Computed values

Calculations on O on C's site next to a vacancy of Si in 4H-SiC [P63mc] (in its lowest form at each charge) with HSE06 (remark: not checked against measurements) yield a (+1/0) charge transition level above the VBM at -1.5% hydrostatic volume change of 0.993 eV, a (+1/0) charge transition level above the VBM at +1.5% hydrostatic volume change of 1.054 eV, a Fermi level above EV at which the stable charge state changes between +1 and 0, with -2% biaxial strain in the (001) plane of 0.901 eV, a Fermi level above EV at which the stable charge state changes between +1 and 0, with +2% biaxial strain in the (001) plane of 0.980 eV, a defect level E(+1/0) − Ev in the most stable orientation, uniaxially stressed along [100] to -1% strain of 0.956 eV and a defect level E(+1/0) − Ev in the most stable orientation, uniaxially stressed along [100] to +1% strain of 1.001 eV.
With HSE06, we obtain for Pt on Mg's site in MgO [Fm-3m] (in its lowest form at each charge) (remark: the supercell may bias an open shell's anisotropy; not checked against measurements) a (+2/+1) charge transition level above the VBM at -1.5% hydrostatic volume change of 2.731 eV, a (+2/+1) charge transition level above the VBM at +1.5% hydrostatic volume change of 2.725 eV, a charge transition level ε(+2/+1) relative to the VBM at -2% biaxial strain in the (001) plane, most favorable defect orientation of 2.519 eV, a charge transition level ε(+2/+1) relative to the VBM at +2% biaxial strain in the (001) plane, most favorable defect orientation of 2.627 eV, a defect level E(+2/+1) − Ev in the most stable orientation, uniaxially stressed along [110] to -1% strain of 2.655 eV and a defect level E(+2/+1) − Ev in the most stable orientation, uniaxially stressed along [110] to +1% strain of 2.661 eV.
Calculations on a Rh interstitial (Rh_i) in wurtzite GaN (ground-state configuration in each charge state) with HSE06 (remark: not checked against measurements) yield a (+1/0) charge transition level above the VBM at -1.5% hydrostatic volume change of 2.042 eV, a (+1/0) charge transition level above the VBM at +1.5% hydrostatic volume change of 1.909 eV, a Fermi level above EV at which the stable charge state changes between +1 and 0, with -2% biaxial strain in the (001) plane of 1.937 eV, a Fermi level above EV at which the stable charge state changes between +1 and 0, with +2% biaxial strain in the (001) plane of 1.845 eV, a defect level E(+1/0) − Ev in the most stable orientation, uniaxially stressed along [100] to -1% strain of 1.915 eV and a defect level E(+1/0) − Ev in the most stable orientation, uniaxially stressed along [100] to +1% strain of 1.920 eV.
With HSE06, we obtain for a substitutional Zr impurity at the Al site neighboring an Al vacancy (Zr_Al–V_Al) in wurtzite AlN [P63mc, No. 186] (ground-state configuration in each charge state) (remark: not checked against measurements) a (0/-1) charge transition level above the VBM at -1.5% hydrostatic volume change of 1.976 eV, a (0/-1) charge transition level above the VBM at +1.5% hydrostatic volume change of 1.980 eV, a Fermi level above EV at which the stable charge state changes between 0 and -1, with -2% biaxial strain in the (001) plane of 2.222 eV, a Fermi level above EV at which the stable charge state changes between 0 and -1, with +2% biaxial strain in the (001) plane of 1.744 eV, a defect level E(0/-1) − Ev in the most stable orientation, uniaxially stressed along [100] to -1% strain of 2.016 eV and a defect level E(0/-1) − Ev in the most stable orientation, uniaxially stressed along [100] to +1% strain of 1.932 eV.